* diffusion of In along the Ir(111)–α-quartz SiO₂(0001) coincidence boundary, SiO₂ being O-terminated, 13:4 supercell match, relative rotation 13.9°, with the strain (-0.4% and -0.4%) applied to SiO₂: DFT (PBEsol) (remark: the same calculation in r2SCAN missed its lab check; an idealized interface) activation energy for migration of the In–vacancy pair on Ir sites along [1̄01] 2.73 eV, activation energy for migration of the In–vacancy pair on Ir sites along [12̄1] 2.73 eV